adsorbate-free Mo(110), I atom (bonded to C, and to 3 Mo of the surface) of intact adsorbed EtI, adsorption density 0.89 nm⁻² by RPBE ΔSCF on r2SCAN+rVV10 geometries (remark: its lab check passed, but had no case like this; at best metastable, as a reacted form is lower) -> I 3d5/2 core-level binding energy (CLBE, Fermi-level reference, aligned to one measured peak) 620.62 eV
adsorbate-free Rh(111), I atom (bonded to 3 Rh of the surface; one of 3 alike) of reacted SiI4 (split into ISi (on Rh) and 3 × I (on Rh)), adsorption density 1.01 nm⁻² by r2SCAN ΔSCF on r2SCAN+rVV10 geometries (remark: its lab check passed, but had no case like this; other products may be lower) -> I 3d5/2 core-level binding energy (CLBE, Fermi-level reference, aligned to one measured peak) 619.67 eV
OH-terminated m-HfO2(-111) (terminal OH: 2.3 nm⁻², bridging OH: 2.3 nm⁻²), I atom (in HfI2; bonded to Hf) of the adsorbed product of the step O-H* + O-HfI3* → (O)2HfI2* + HI (earlier: HfI4 binds at O-H and loses I as HI), adsorption density 0.76 nm⁻² by PBEsol ΔSCF on r2SCAN+rVV10 geometries (remark: its lab check passed, but had no case like this; the product may have lower forms) -> I 3d5/2 XPS peak position on a binding-energy scale zeroed at the adsorbate-free surface's vacuum level and calibrated with one measured line 624.18 eV
bare (010) surface of NiSi (space group Pnma, b < a and b < c), I atom (bonded to Si and Ni of the surface; one of 2 alike) of reacted SiI4 (split into I2Si (on Ni and Si) and 2 × I (on Ni and Si)), adsorption density 0.89 nm⁻² by r2SCAN ΔSCF on r2SCAN+rVV10 geometries (remark: its lab check passed, but had no case like this; the thin slab distorts; the surface is metastable, as it has a lower form; other products may be lower) -> I 3d5/2 core-level binding energy (CLBE, Fermi-level reference, aligned to one measured peak) 619.49 eV
Ir(111), with a quarter layer of O in fcc hollows (2×2), I atom (bonded to 3 Ir of the surface) of reacted HfI4 (split into HfI3 (on Ir and O) and I (on Ir)), coverage 0.98 per nm² by PBEsol ΔSCF on r2SCAN+rVV10 geometries (remark: its lab check passed, but had no case like this; other products may be lower) -> I 3d5/2 core-level binding energy (CLBE, Fermi-level reference, aligned to one measured peak) 619.83 eV
bare RuAl (110) substrate, I atom (bonded to Si; one of 2 alike) of intact adsorbed SiI4, adsorption density 1.00 nm⁻² by r2SCAN ΔSCF on r2SCAN+rVV10 geometries (remark: its lab check passed, but had no case like this; at best metastable, as a reacted form is lower; a charge-transfer final state, so the main line may lie higher) -> I 3d5/2 core-level binding energy (CLBE, Fermi-level reference, aligned to one measured peak) 619.03 eV
4H-SiC(0001) with a monolayer of OH (one on each top Si site), I atom (bonded to Hf; one of 4 alike) of intact adsorbed HfI4, adsorption density 1.02 nm⁻² by HSE06 ΔSCF on r2SCAN+rVV10 geometries (remark: its lab check passed, but had no case like this; an idealized termination) -> I 3d5/2 XPS peak position on a binding-energy scale zeroed at the adsorbate-free surface's vacuum level and calibrated with one measured line 623.21 eV
(0001)-oriented α-Al2O3 with its surface hydroxylated to 15.3 bridging OH per nm², I atom (bonded to Si; accepting 2 H bonds from O; one of 2 alike) of intact adsorbed SiH2I2, adsorption density 0.73 nm⁻² by PBEsol ΔSCF on r2SCAN+rVV10 geometries (remark: its lab check passed, but had no case like this) -> I 3d5/2 XPS peak position on a binding-energy scale zeroed at the adsorbate-free surface's vacuum level and calibrated with one measured line 623.36 eV
bare Cu(111), I atom (bonded to Zr, and to Cu of the surface; one of 2 alike) of intact adsorbed ZrI4, coverage 1.14 per nm² by PBEsol ΔSCF on r2SCAN+rVV10 geometries (remark: its lab check passed, but had no case like this) -> I 3d5/2 core-level binding energy (CLBE, Fermi-level reference, aligned to one measured peak) 619.65 eV
(2×2)-O_hcp/Ru(0001) at θ_O = 0.25, I atom (bonded to C, and to Ru of the surface) of intact adsorbed EtI, adsorption density 0.99 nm⁻² by RPBE ΔSCF on r2SCAN+rVV10 geometries (remark: its lab check passed, but had no case like this) -> I 3d5/2 core-level binding energy (CLBE, Fermi-level reference, aligned to one measured peak) 620.29 eV
clean Si-Co-Si trilayer-terminated CoSi2(111), I atom (bonded to Co and Si of the surface) of reacted HI (split into I (on Co and Si) and H (on Co)), adsorption density 0.91 nm⁻² by RPBE ΔSCF on r2SCAN+rVV10 geometries (remark: its lab check passed, but had no case like this; other products may be lower) -> I 3d5/2 core-level binding energy (CLBE, Fermi-level reference, aligned to one measured peak) 619.39 eV
bare Si(100), with buckled dimers (p(2×2)), I atom (bonded to Si of the surface) of reacted TiI4 (split into I3Ti (on Si) and I (on Si)), coverage 0.85 per nm² by HSE06 ΔSCF on r2SCAN+rVV10 geometries (remark: its lab check passed, but had no case like this; other products may be lower) -> I 3d5/2 XPS peak position on a binding-energy scale zeroed at the adsorbate-free surface's vacuum level and calibrated with one measured line 624.38 eV